Relaxed structures from a DFT study of these cases:
- an S vacancy with added 2 H near the interface of amorphous HfO2 on monolayer MoS2
- an S vacancy near the interface of amorphous HfO2 on monolayer MoS2

They can include metastable forms and reference structures, such as a clean host or a free molecule. Learned potentials proposed many of the starting structures, and made any amorphous part.

A periodic cell (H10Hf46Mo16O96S31, charge +1, net moment 1 μB), relaxed in r2SCAN+rVV10:
199
Lattice="12.6898 0 0 0 10.9897 0 0 0 19.6023" pbc="T T T"
S 4.419 1.512 1.424
S 1.221 1.515 1.468
S 7.609 1.517 1.458
S 10.772 1.534 1.548
S 5.986 4.246 1.488
S 2.857 4.257 1.504
S 9.2 4.254 1.527
S 12.353 4.264 1.509
S 1.265 7.007 1.494
S 4.409 7.024 1.522
S 7.584 7.011 1.494
S 10.771 7 1.489
S 2.848 9.762 1.451
S 6.005 9.783 1.5
S 9.183 9.794 1.508
S 12.368 9.775 1.479
Mo 2.836 0.641 2.957
Mo 6.008 0.669 2.985
Mo 1.265 3.348 3.05
Mo 4.43 3.269 3.018
Mo 7.582 3.339 3.042
Mo 10.785 8.842 3.026
Mo 1.27 8.852 3.03
Mo 4.422 8.873 3.05
Mo 7.579 8.851 3.04
Mo 9.162 0.62 3.072
Mo 12.355 0.591 3.071
Mo 10.78 3.36 3.102
Mo 2.851 6.087 3.067
Mo 5.998 6.087 3.053
Mo 9.171 6.101 3.054
Mo 12.368 6.101 3.056
S 1.306 1.515 4.562
S 7.513 1.544 4.623
S 2.89 4.194 4.609
S 5.978 4.202 4.592
S 9.156 4.276 4.623
S 12.386 4.285 4.625
S 1.278 7.022 4.612
S 4.432 7.031 4.608
S 7.575 7.023 4.602
S 10.76 7.018 4.587
S 9.177 9.732 4.56
S 12.378 9.726 4.578
S 2.865 9.846 4.575
S 5.981 9.848 4.59
S 10.748 1.505 4.654
H 2.22 1.918 6.321
H 8.991 10.138 6.653
H 11.341 7.369 6.848
H 5.095 1.227 7.092
O 2.555 2.031 7.235
H 9.05 3.422 7.152
H 6.328 5.428 7.324
O 11.951 10.651 7.305
O 12.142 2.533 7.421
O 12.151 7.464 7.371
O 9.184 10.759 7.369
Hf 10.761 1.173 7.506
O 6.74 6.275 7.549
O 3.679 6.54 7.633
O 1.62 4.684 7.668
O 5.397 3.795 7.808
O 8.981 2.845 7.935
O 4.282 9.774 7.9
O 5.201 1.084 8.046
O 1.888 9.698 7.971
Hf 3.651 4.659 8.277
Hf 2.96 0.348 8.404
O 11.07 4.932 8.361
Hf 12.607 9.223 8.427
Hf 1.007 2.889 8.543
O 7.592 8.919 8.484
Hf 0.125 5.812 8.563
Hf 3.277 8.123 8.649
Hf 6.785 2.682 8.7
Hf 6.019 10.094 8.843
O 1.326 7.462 9.066
O 7.444 0.643 9.206
O 1.098 1.032 9.292
Hf 7.244 6.955 9.274
O 10.462 0.719 9.418
O 9.178 6.419 9.419
O 10.727 8.845 9.422
Hf 9.119 10.046 9.397
O 2.981 3.121 9.572
Hf 9.666 4.395 9.637
O 7.51 4.454 9.568
O 5.332 8.026 9.56
O 0.601 4.249 9.975
O 3.743 5.483 10.152
O 3.209 0.117 10.332
O 12.204 6.531 10.435
O 0.478 9.656 10.359
O 5.967 2.531 10.482
O 11.148 3.181 10.621
O 5.785 10.53 10.747
O 3.089 8.226 10.765
O 8.549 2.621 10.921
O 8.466 8.516 10.854
Hf 10.236 7.343 10.969
O 6.533 6.194 11.123
Hf 1.162 0.46 11.24
Hf 0.904 7.887 11.195
Hf 10.311 1.544 11.31
Hf 4.644 6.913 11.323
O 8.863 10.922 11.291
Hf 7.085 1.031 11.419
O 10.275 5.332 11.411
Hf 2.959 3.955 11.468
Hf 6.862 4.137 11.596
Hf 12.209 4.68 11.719
Hf 4.075 10.137 11.902
O 1.545 5.416 11.975
O 1.812 2.255 12.083
O 11.675 8.239 12.138
O 12.051 0.716 12.175
O 4.903 4.228 12.281
O 5.281 8.561 12.478
O 2.102 10.206 12.494
Hf 8.275 9.268 12.771
O 4.604 0.621 13.01
O 6.896 2.413 13.018
O 8.236 4.645 13.033
O 9.312 7.372 12.997
O 1.536 7.857 13.049
O 3.784 6.527 13.146
O 7.151 10.854 13.173
O 9.823 1.68 13.28
O 12.339 3.533 13.384
O 9.976 9.811 13.51
O 12.213 6.104 13.626
O 2.817 3.989 13.676
Hf 1.83 6.049 14.012
Hf 11.195 0.339 14.147
Hf 11.085 7.921 14.081
Hf 1.361 2.56 14.162
O 6.057 5.921 14.179
Hf 8.569 2.995 14.307
Hf 5.071 7.722 14.349
Hf 8.092 6.263 14.404
O 7.219 8.289 14.395
Hf 1.628 9.419 14.408
Hf 5.938 0.861 14.471
Hf 4.675 4.443 14.475
O 12.279 9.576 14.543
O 1.746 0.512 14.662
O 3.596 9.081 14.815
O 4.815 2.467 15.135
O 10.033 6.14 15.135
Hf 11.6 4.753 15.192
O 12.477 1.727 15.348
O 0.974 4.539 15.326
O 1.39 7.507 15.388
O 7.554 1.757 15.539
O 10.223 3.241 15.465
O 7.837 4.506 15.51
O 3.469 5.804 15.479
O 5.738 10.266 15.657
O 10.208 0.512 15.81
O 9.971 8.682 15.871
O 2.292 2.567 16.109
O 12.023 6.534 16.399
O 5.276 7.768 16.361
O 7.889 6.904 16.471
O 5.322 4.482 16.589
Hf 7.119 8.863 16.611
O 1.671 9.647 16.636
Hf 1.309 0.692 16.721
Hf 3.932 9.488 16.847
Hf 11.258 2.061 17.05
Hf 4.263 2.425 17.109
Hf 10.207 7.089 17.119
O 8.114 10.503 17.137
O 11.866 4.066 17.163
O 3.372 0.499 17.289
Hf 1.26 3.961 17.303
Hf 7.238 5.046 17.34
Hf 0.856 7.706 17.267
O 12.105 0.091 17.399
Hf 10.29 10.161 17.367
Hf 7.779 1.521 17.524
Hf 3.837 5.968 17.462
O 3.092 7.891 17.787
O 5.834 1.537 17.903
O 1.657 5.9 17.851
O 11.637 8.437 17.937
O 0.569 2.186 18.003
O 3.283 3.974 18.041
O 7.875 3.407 18.125
O 5.684 9.397 18.13
O 9.784 1.228 18.193
O 9.198 5.637 18.22
O 8.976 8.491 18.244
O 5.704 6.061 18.504
H 5.872 10.23 18.587
H 9.567 4.88 18.691
H 5.865 6.783 19.124
H 8.843 8.329 19.185

A periodic cell (H10Hf46Mo16O96S31, net moment 2 μB), relaxed in r2SCAN+rVV10:
199
Lattice="12.6898 0 0 0 10.9897 0 0 0 19.6023" pbc="T T T"
S 4.418 1.53 1.431
S 2.845 9.761 1.448
S 1.226 1.531 1.496
S 7.607 1.53 1.476
S 2.814 4.277 1.489
S 6.027 4.263 1.472
S 9.207 4.261 1.542
S 12.347 4.272 1.525
S 1.252 7.021 1.493
S 4.406 7.023 1.508
S 7.598 7.022 1.49
S 10.772 7.013 1.498
S 6.008 9.782 1.497
S 9.186 9.809 1.516
S 12.367 9.793 1.492
S 10.774 1.548 1.569
Mo 2.859 0.611 2.967
Mo 5.988 0.636 2.991
Mo 4.423 3.341 2.974
Mo 6.007 6.095 3.038
Mo 1.272 8.858 3.034
Mo 4.421 8.866 3.041
Mo 7.578 8.856 3.041
Mo 10.786 8.854 3.035
Mo 9.159 0.63 3.083
Mo 12.358 0.602 3.088
Mo 1.258 3.365 3.068
Mo 7.588 3.353 3.055
Mo 10.778 3.376 3.121
Mo 2.841 6.095 3.055
Mo 9.174 6.112 3.063
Mo 12.365 6.113 3.065
S 1.33 1.514 4.567
S 7.493 1.54 4.627
S 2.9 4.216 4.609
S 5.968 4.222 4.585
S 9.153 4.289 4.64
S 12.385 4.302 4.643
S 1.281 7.03 4.613
S 4.433 7.025 4.59
S 7.571 7.03 4.601
S 10.761 7.033 4.598
S 9.17 9.74 4.564
S 12.383 9.734 4.585
S 2.88 9.831 4.59
S 5.969 9.833 4.603
S 10.743 1.516 4.674
H 2.227 1.922 6.313
H 8.989 10.143 6.635
H 11.407 7.374 6.769
H 5.115 1.202 7.066
H 9.038 3.418 7.137
O 2.548 2.029 7.237
H 6.329 5.441 7.271
O 11.959 10.66 7.322
O 12.128 2.542 7.446
O 12.167 7.464 7.369
O 9.189 10.743 7.37
Hf 10.755 1.175 7.481
O 6.731 6.274 7.554
O 3.682 6.538 7.631
O 1.615 4.682 7.671
O 5.394 3.789 7.811
O 8.973 2.853 7.931
O 4.281 9.768 7.906
O 5.207 1.075 8.024
O 1.889 9.691 7.978
Hf 3.648 4.657 8.257
Hf 2.962 0.344 8.392
O 11.071 4.932 8.367
Hf 12.609 9.221 8.424
Hf 1.008 2.885 8.541
O 7.592 8.913 8.487
Hf 0.124 5.811 8.555
Hf 3.278 8.117 8.65
Hf 6.784 2.679 8.687
Hf 6.023 10.094 8.833
O 1.331 7.452 9.075
O 7.444 0.64 9.201
O 1.103 1.03 9.293
Hf 7.24 6.95 9.27
O 10.447 0.726 9.406
O 9.175 6.415 9.419
O 10.73 8.843 9.425
Hf 9.122 10.044 9.389
O 2.988 3.123 9.57
O 7.508 4.45 9.568
Hf 9.663 4.391 9.633
O 5.332 8.018 9.561
O 0.61 4.245 9.982
O 3.735 5.489 10.14
O 3.214 0.118 10.325
O 12.199 6.528 10.43
O 0.481 9.651 10.36
O 5.969 2.525 10.475
O 11.148 3.18 10.619
O 5.789 10.525 10.739
O 3.092 8.227 10.769
O 8.549 2.617 10.92
O 8.468 8.514 10.854
Hf 10.234 7.341 10.966
O 6.534 6.19 11.122
Hf 1.166 0.457 11.236
Hf 0.903 7.879 11.194
Hf 10.311 1.54 11.3
Hf 4.644 6.904 11.32
O 8.862 10.919 11.288
Hf 7.085 1.027 11.415
O 10.273 5.33 11.411
Hf 2.948 3.962 11.455
Hf 6.859 4.131 11.59
Hf 12.206 4.681 11.713
Hf 4.077 10.131 11.891
O 1.54 5.43 11.972
O 1.812 2.256 12.079
O 11.676 8.233 12.136
O 12.052 0.715 12.166
O 4.896 4.232 12.267
O 5.285 8.558 12.472
O 2.108 10.209 12.493
Hf 8.275 9.265 12.769
O 4.611 0.609 13.006
O 6.893 2.411 13.015
O 8.234 4.64 13.028
O 9.313 7.369 12.996
O 1.536 7.861 13.049
O 3.782 6.529 13.145
O 7.154 10.853 13.173
O 9.823 1.678 13.273
O 12.341 3.535 13.379
O 9.977 9.809 13.505
O 12.214 6.106 13.629
O 2.812 3.994 13.668
Hf 1.827 6.052 14.012
Hf 11.195 0.34 14.142
Hf 11.084 7.92 14.082
Hf 1.36 2.563 14.158
O 6.056 5.92 14.167
Hf 8.567 2.989 14.306
Hf 5.072 7.723 14.344
Hf 8.092 6.259 14.4
O 7.22 8.284 14.391
Hf 1.63 9.421 14.407
Hf 5.938 0.856 14.474
Hf 4.671 4.445 14.47
O 12.28 9.578 14.534
O 1.745 0.514 14.656
O 3.597 9.08 14.815
O 4.81 2.465 15.123
O 10.033 6.137 15.134
Hf 11.599 4.753 15.193
O 12.474 1.729 15.34
O 0.973 4.54 15.325
O 1.383 7.509 15.388
O 7.554 1.751 15.54
O 10.223 3.239 15.457
O 7.834 4.504 15.502
O 3.467 5.804 15.475
O 5.737 10.261 15.659
O 10.21 0.509 15.802
O 9.975 8.676 15.865
O 2.288 2.569 16.103
O 12.022 6.53 16.404
O 5.275 7.762 16.351
O 7.892 6.896 16.465
O 5.323 4.482 16.572
Hf 7.12 8.851 16.622
O 1.672 9.649 16.631
Hf 1.31 0.693 16.716
Hf 3.937 9.49 16.849
Hf 11.257 2.057 17.047
Hf 4.262 2.43 17.102
Hf 10.206 7.088 17.122
O 8.117 10.497 17.115
O 11.864 4.062 17.158
O 3.374 0.5 17.275
Hf 1.259 3.961 17.305
Hf 7.244 5.039 17.341
Hf 0.857 7.707 17.271
O 12.108 0.088 17.383
Hf 10.291 10.16 17.367
Hf 7.774 1.507 17.534
Hf 3.84 5.97 17.463
O 1.656 5.901 17.842
O 3.088 7.891 17.773
O 5.831 1.553 17.888
O 11.634 8.44 17.93
O 0.565 2.183 17.993
O 3.283 3.979 18.027
O 7.903 3.397 18.095
O 5.685 9.358 18.129
O 9.789 1.209 18.185
O 9.193 5.64 18.221
O 8.97 8.493 18.238
O 5.707 6.045 18.488
H 9.551 4.914 18.747
H 5.874 10.107 18.712
H 5.852 6.668 19.212
H 8.837 8.338 19.182

A periodic cell (H10Hf46Mo16O96S31, charge +2), relaxed in HSE06+D3(BJ):
199
Lattice="12.6898 0 0 0 10.9897 0 0 0 19.6023" pbc="T T T"
S 4.347 1.454 1.439
S 1.173 1.421 1.488
S 7.508 1.428 1.499
S 2.778 4.198 1.481
S 5.911 4.191 1.475
S 9.12 4.188 1.539
S 12.273 4.191 1.511
S 10.689 6.937 1.511
S 1.178 6.952 1.491
S 4.336 6.967 1.506
S 7.519 6.96 1.518
S 2.758 9.728 1.459
S 5.948 9.736 1.509
S 12.279 9.707 1.498
S 10.691 1.454 1.567
S 9.099 9.722 1.55
Mo 2.809 0.56 2.978
Mo 5.878 0.572 3.007
Mo 4.346 3.235 2.98
Mo 1.201 3.275 3.02
Mo 7.491 3.27 3.027
Mo 2.77 6.032 3.028
Mo 5.918 6.03 3.027
Mo 12.294 6.032 3.039
Mo 1.19 8.789 3.02
Mo 4.346 8.82 3.019
Mo 10.707 8.772 3.038
Mo 9.084 0.546 3.085
Mo 12.287 0.517 3.069
Mo 10.704 3.288 3.088
Mo 9.095 6.031 3.056
Mo 7.498 8.789 3.06
S 1.246 1.447 4.527
S 2.806 4.152 4.545
S 5.89 4.152 4.537
S 2.796 9.758 4.548
S 10.689 1.445 4.628
S 7.421 1.47 4.584
S 9.075 4.196 4.591
S 12.322 4.211 4.581
S 7.488 6.943 4.587
S 10.696 6.94 4.571
S 1.204 6.953 4.566
S 4.346 6.972 4.555
S 9.102 9.666 4.565
S 12.304 9.659 4.563
S 5.879 9.762 4.576
H 2.304 1.878 6.265
H 9.086 10.165 6.652
H 11.389 7.419 6.853
O 2.656 2.071 7.147
H 9.074 3.344 7.133
H 4.798 2.808 7.243
O 12.215 7.511 7.338
O 12.012 10.686 7.253
O 12.227 2.568 7.427
O 9.263 10.778 7.372
H 6.457 5.356 7.483
Hf 10.846 1.204 7.551
O 5.287 3.568 7.597
O 3.5 6.766 7.563
O 1.734 4.817 7.694
O 9.052 2.785 7.923
O 4.329 9.804 7.872
O 6.027 6.042 7.995
O 1.942 9.818 8.011
O 5.238 1.059 8.271
Hf 3.756 4.951 8.268
Hf 3.168 0.469 8.402
O 11.076 5.015 8.373
Hf 12.672 9.287 8.414
Hf 1.149 2.965 8.481
O 7.583 8.937 8.465
Hf 0.147 5.868 8.579
Hf 3.237 8.275 8.7
Hf 6.772 2.456 8.753
Hf 6.015 10.163 8.891
O 1.283 7.572 9.098
O 7.559 0.625 9.242
O 1.253 1.159 9.302
Hf 7.177 7.04 9.342
O 10.543 0.68 9.437
O 9.065 6.391 9.391
O 10.748 8.807 9.386
Hf 9.155 10.029 9.386
O 3.1 3.27 9.489
O 7.494 4.312 9.523
Hf 9.663 4.381 9.606
O 5.325 8.13 9.623
O 0.618 4.261 9.931
O 3.734 5.617 10.142
O 3.272 0.122 10.345
O 0.462 9.747 10.357
O 6.007 2.478 10.545
O 12.236 6.538 10.458
O 11.152 3.192 10.602
O 3.081 8.275 10.816
O 8.463 8.502 10.831
O 5.875 10.553 10.822
Hf 10.237 7.329 10.927
O 8.59 2.596 10.968
O 6.53 6.212 11.107
Hf 1.23 0.509 11.215
Hf 0.872 7.973 11.207
Hf 10.367 1.542 11.314
O 8.925 10.892 11.302
Hf 2.99 3.987 11.44
O 10.279 5.338 11.354
Hf 4.637 6.982 11.361
Hf 7.168 1.032 11.506
Hf 6.881 4.131 11.572
Hf 12.232 4.687 11.687
Hf 4.121 10.181 11.926
O 1.567 5.401 11.97
O 1.877 2.302 12.062
O 11.646 8.263 12.102
O 12.116 0.768 12.189
O 4.922 4.27 12.243
O 5.302 8.588 12.512
O 2.134 10.243 12.494
Hf 8.317 9.275 12.772
O 6.917 2.438 13.049
O 8.241 4.664 13.026
O 9.324 7.386 12.979
O 1.528 7.879 13.043
O 4.655 0.638 13.055
O 3.799 6.564 13.167
O 7.231 10.875 13.239
O 9.856 1.683 13.277
O 12.377 3.56 13.363
O 10.009 9.818 13.523
O 12.226 6.126 13.607
O 2.859 4.013 13.667
Hf 1.849 6.067 13.995
Hf 11.239 0.354 14.137
Hf 1.395 2.589 14.146
Hf 11.102 7.946 14.06
O 6.076 5.947 14.183
Hf 8.609 3.021 14.297
Hf 8.115 6.28 14.404
Hf 5.1 7.745 14.373
O 7.249 8.303 14.403
Hf 1.66 9.443 14.4
Hf 5.98 0.885 14.502
Hf 4.701 4.464 14.47
O 12.313 9.589 14.516
O 1.769 0.534 14.662
O 3.624 9.1 14.827
O 10.063 6.18 15.126
O 4.857 2.496 15.151
Hf 11.633 4.783 15.174
O 12.513 1.753 15.338
O 1.003 4.553 15.304
O 10.263 3.273 15.443
O 1.421 7.525 15.376
O 7.601 1.794 15.547
O 7.878 4.533 15.511
O 3.494 5.812 15.479
O 5.767 10.276 15.67
O 10.257 0.535 15.805
O 10.028 8.703 15.873
O 2.327 2.588 16.098
O 12.055 6.535 16.406
O 5.299 7.793 16.385
O 7.913 6.936 16.481
O 5.349 4.513 16.593
Hf 7.138 8.897 16.613
O 1.704 9.668 16.629
Hf 1.345 0.715 16.71
Hf 3.949 9.503 16.852
Hf 11.3 2.081 17.031
Hf 4.293 2.443 17.111
O 11.905 4.075 17.145
Hf 10.248 7.111 17.113
O 8.151 10.524 17.149
O 3.397 0.522 17.297
Hf 1.291 3.979 17.283
Hf 7.266 5.071 17.335
Hf 0.891 7.716 17.25
Hf 10.334 10.183 17.346
O 12.141 0.121 17.403
Hf 7.82 1.551 17.52
Hf 3.864 5.982 17.456
O 1.695 5.912 17.848
O 3.114 7.91 17.8
O 5.868 1.546 17.904
O 11.687 8.447 17.935
O 0.613 2.209 17.998
O 3.312 3.988 18.043
O 7.878 3.433 18.144
O 5.707 9.466 18.14
O 9.816 1.268 18.182
O 9.233 5.654 18.219
O 9.046 8.52 18.253
O 5.728 6.071 18.523
H 5.88 10.354 18.476
H 9.605 4.874 18.636
H 5.899 6.833 19.081
H 8.938 8.384 19.195

A periodic cell (H10Hf46Mo16O96S31, charge +2), relaxed in HSE06+D3(BJ):
199
Lattice="12.6898 0 0 0 10.9897 0 0 0 19.6023" pbc="T T T"
S 4.32 1.469 1.443
S 1.146 1.434 1.493
S 7.48 1.444 1.504
S 2.752 4.21 1.487
S 5.884 4.203 1.483
S 9.089 4.198 1.543
S 12.245 4.203 1.516
S 10.664 6.949 1.512
S 1.153 6.963 1.496
S 4.311 6.975 1.51
S 7.489 6.968 1.514
S 2.73 9.741 1.461
S 5.917 9.749 1.506
S 9.073 9.737 1.548
S 12.252 9.72 1.501
S 10.663 1.466 1.571
Mo 2.783 0.572 2.981
Mo 5.85 0.584 3.008
Mo 4.319 3.248 2.987
Mo 1.173 3.288 3.025
Mo 7.462 3.283 3.035
Mo 2.744 6.043 3.035
Mo 5.893 6.042 3.035
Mo 12.266 6.044 3.043
Mo 1.162 8.802 3.024
Mo 4.319 8.83 3.02
Mo 10.679 8.784 3.039
Mo 12.259 0.529 3.073
Mo 9.055 0.557 3.087
Mo 10.675 3.301 3.092
Mo 9.066 6.046 3.054
Mo 7.471 8.8 3.052
S 1.221 1.46 4.53
S 2.771 9.77 4.55
S 7.392 1.481 4.589
S 10.657 1.456 4.628
S 2.778 4.162 4.552
S 5.86 4.164 4.551
S 9.047 4.213 4.594
S 12.293 4.223 4.585
S 1.176 6.966 4.571
S 4.32 6.986 4.561
S 7.466 6.962 4.581
S 10.665 6.952 4.573
S 9.071 9.674 4.563
S 12.276 9.671 4.566
S 5.855 9.77 4.574
H 2.199 1.891 6.312
H 9.025 10.146 6.664
H 11.302 7.372 6.917
H 5.112 1.255 7.106
O 2.556 2.022 7.204
H 9.067 3.444 7.158
O 11.967 10.658 7.28
O 12.167 2.538 7.398
H 6.358 5.441 7.388
O 12.15 7.479 7.359
O 9.209 10.778 7.364
Hf 10.791 1.181 7.521
O 6.79 6.288 7.558
O 1.651 4.709 7.671
O 3.692 6.564 7.654
O 5.423 3.83 7.822
O 8.995 2.857 7.925
O 4.3 9.808 7.903
O 1.906 9.732 7.955
O 5.22 1.113 8.054
Hf 3.679 4.689 8.312
Hf 2.972 0.375 8.415
O 11.083 4.968 8.354
Hf 12.624 9.24 8.421
Hf 1.028 2.918 8.531
O 7.61 8.951 8.496
Hf 0.142 5.834 8.569
Hf 3.285 8.161 8.639
Hf 6.809 2.708 8.716
Hf 6.033 10.12 8.858
O 1.326 7.507 9.045
O 7.462 0.66 9.213
O 1.126 1.068 9.297
Hf 7.272 6.988 9.283
O 10.494 0.727 9.422
O 9.195 6.439 9.434
O 10.749 8.858 9.412
Hf 9.143 10.063 9.403
O 2.985 3.145 9.567
Hf 9.699 4.42 9.645
O 7.55 4.457 9.583
O 5.354 8.057 9.556
O 0.583 4.268 9.946
O 3.788 5.472 10.186
O 3.224 0.132 10.339
O 0.494 9.691 10.346
O 12.248 6.554 10.445
O 6 2.553 10.495
O 11.159 3.2 10.634
O 3.103 8.235 10.739
O 5.803 10.555 10.755
O 8.573 2.628 10.937
O 8.505 8.537 10.859
Hf 10.27 7.36 10.968
O 6.54 6.206 11.109
Hf 1.189 0.482 11.241
Hf 0.925 7.933 11.192
Hf 10.336 1.56 11.319
Hf 4.663 6.951 11.312
O 8.893 10.938 11.293
Hf 7.116 1.048 11.424
O 10.315 5.357 11.406
Hf 3.02 3.945 11.5
Hf 6.896 4.151 11.61
Hf 12.245 4.693 11.724
Hf 4.101 10.174 11.916
O 1.583 5.373 11.982
O 1.855 2.261 12.095
O 11.706 8.26 12.133
O 12.08 0.74 12.176
O 4.952 4.206 12.316
O 5.275 8.578 12.484
O 2.121 10.208 12.483
Hf 8.317 9.288 12.776
O 4.634 0.653 13.015
O 6.942 2.421 13.028
O 8.266 4.664 13.046
O 9.346 7.396 13.001
O 1.577 7.854 13.035
O 3.826 6.518 13.135
O 7.175 10.861 13.164
O 9.861 1.696 13.285
O 12.378 3.547 13.387
O 10.012 9.828 13.518
O 12.249 6.116 13.627
O 2.861 3.991 13.69
Hf 1.864 6.052 14.001
Hf 11.235 0.355 14.144
Hf 11.119 7.942 14.072
Hf 1.395 2.571 14.166
O 6.096 5.937 14.192
Hf 8.614 3.016 14.31
Hf 5.093 7.723 14.344
Hf 8.13 6.284 14.417
O 7.246 8.303 14.389
Hf 1.659 9.422 14.401
Hf 5.979 0.886 14.462
Hf 4.714 4.457 14.482
O 12.317 9.594 14.523
O 1.772 0.515 14.663
O 3.628 9.09 14.811
O 10.078 6.171 15.139
O 4.862 2.483 15.153
Hf 11.643 4.771 15.195
O 1.014 4.542 15.324
O 12.517 1.736 15.351
O 1.405 7.515 15.373
O 7.594 1.777 15.537
O 10.266 3.262 15.462
O 7.886 4.532 15.522
O 3.509 5.829 15.472
O 5.772 10.292 15.65
O 10.254 0.528 15.811
O 10.047 8.695 15.876
O 2.33 2.566 16.111
O 12.065 6.51 16.434
O 5.302 7.798 16.361
O 7.92 6.942 16.484
O 5.355 4.508 16.598
Hf 7.127 8.899 16.591
O 1.71 9.651 16.627
Hf 1.347 0.696 16.717
Hf 3.953 9.49 16.839
Hf 11.303 2.067 17.045
Hf 4.3 2.419 17.114
Hf 10.26 7.106 17.125
O 8.153 10.509 17.148
O 11.913 4.056 17.162
O 3.402 0.505 17.299
Hf 1.299 3.96 17.299
Hf 7.272 5.067 17.342
Hf 0.899 7.701 17.258
O 12.143 0.107 17.411
Hf 10.337 10.172 17.354
Hf 7.82 1.537 17.513
Hf 3.869 5.968 17.457
O 3.124 7.897 17.792
O 5.874 1.531 17.916
O 1.71 5.896 17.856
O 11.707 8.437 17.939
O 0.62 2.188 18.009
O 3.324 3.971 18.043
O 7.878 3.421 18.137
O 5.706 9.461 18.124
O 9.814 1.253 18.188
O 9.238 5.646 18.221
O 9.08 8.517 18.27
O 5.73 6.078 18.52
H 5.877 10.349 18.464
H 9.611 4.865 18.636
H 5.901 6.84 19.077
H 8.981 8.384 19.213
